First-principles data

crystal; symmetry; case; method; remark; result
Σ5 (210)[001] symmetric tilt grain boundary in rock-salt MgO; -; -; RPA; "not checked against measurements; a coarse k-mesh"; grain boundary energy 1.612 J/m²
dimolybdenum nitride; No. 141; vacancy-assisted Si migration, on Mo's site, paired with a vacancy of Mo; r2SCAN; -; "Bader charge of Si (at the transition state) 0.71 e; magnetic moment of Si (at the transition state) 0.0 μB; relaxation volume (at the transition state) 3.1 Å³; shortest Si-N distance (at the transition state) 1.78 Å"
Si0.75Ge0.25(001)-2×1:H; -; reaction H* + H* → H2(g) (recombinative desorption) at neighbouring atoms of two dimers in one row (Si-H and Si-H), 2.41 nm² cell; HSE06-D3(BJ)//r2SCAN+rVV10; "not checked against measurements; one random arrangement of the alloy"; "reaction energy (to the separated products) 2.35 eV; reaction energy (to the adsorbed products, before desorption) 2.27 eV; desorption energy of the gaseous product 0.07 eV"
α-cristobalite SiO2(101) with 4.9 single Si-OH groups per nm²; -; "reaction O-Hf(C5H5)(NMe2)2* + H2O2 → O-Hf(C5H5)(NMe2)(OOH)* + HNMe2 (co-reactant's ligand exchange; following O-H* + HfCp(NMe2)3 → O-Hf(C5H5)(NMe2)2* + HNMe2; the grafted Hf is bonded to one O of the surface), 1.63 nm² cell"; r2SCAN+rVV10; -; "Hf-O distance at the transition state (a bond that the reaction forms) 2.39 Å; H-O distance at the transition state (a bond that the reaction forms) 1.62 Å; H-N distance at the transition state (a bond that the reaction forms) 1.47 Å; O-H distance at the transition state (a bond that the reaction breaks, shorter of two) 1.00 Å; O-H distance at the transition state (a bond that the reaction breaks, longer of two) 1.09 Å; Hf-N distance at the transition state (a bond that the reaction breaks) 2.16 Å"
lone tungsten adatom on a pseudomorphic Mo monolayer film on Ru(0001); -; -; transition-state theory on RPBE with r2SCAN+rVV10's prefactor; "not checked against measurements; the added element's arrangement is assumed"; "rate per path of hopping in the easiest direction (25 °C) 2.1e+07 s⁻¹; rate per path of hopping in the easiest direction (100 °C) 2.2e+08 s⁻¹; rate per path of hopping in the easiest direction (250 °C) 3e+09 s⁻¹; rate per path of hopping in the easiest direction (400 °C) 1.3e+10 s⁻¹"
wurtzite GaN(0001) capacitor with shorted MoSi2(110) electrodes; -; 8 cation planes thick, tetragonal MoSi2 strained to fit the film, single domain; r2SCAN+rVV10; "not checked against measurements; the electrode is strained by up to 5.8%; an electrode reconstructed; an interface reacted"; out-of-plane polarization in the film's middle as a share of the bulk's 101 %
reaction GeH3(NCO)(g) + e⁻ → GeH3⁺(g) + NCO(g) + 2e⁻; -; -; B2GP-PLYP-D3(BJ)//ωB97X-D3(BJ); not checked against measurements; thermochemical threshold energy at 0 K 12.21 eV
HF2⁻-mediated Sc–O bond scission in the Sc2O3 model cluster Sc(OH)F(H2O)-OSc(OH)2(H2O) in water; -; 3 further explicit waters, etchant at 1 mol/L, an alternative to the lowest path found, a path on which the metal first binds the new group; PBE0-D3(BJ)/SMD//B3LYP-D4; "this method missed its lab check; the metal has fewer neighbors than in many solids, so may react far more easily than its film; the metal may hold too few waters; ωB97M-V's barriers on metals are below measured ones; forms with a further bridge, which can be much lower, were left out"; Gibbs energy barrier at 25 °C (largest rise from the reactants or any minimum reached first) 48.1 kJ/mol